First-principles data

When HgO (yellow, orthorhombic, Pnma) is measured, the formation enthalpy is -90.83 kJ/mol (298 K).
Task: estimate the r2SCAN+rVV10 result for rhombohedral HgO (mercury monoxide) (space group No. 167).
Answer: enthalpy of formation -0.24 eV per atom

Q: What does r2SCAN give for tetragonal B₄LaRe₄ (space group No. 86)?
A: The enthalpy of formation is -0.36 eV per atom.